When SiO2 (I41/amd) is calculated with PBE+D3(BJ) (remark: doubtful: it includes the strain energy of another functional's geometry), the E − E(P6222) is 148.1 meV per atom.

When tetragonal rutile SnO₂ is calculated with PBE+D3(BJ), the E − E(P6222) is -500.8 meV per atom.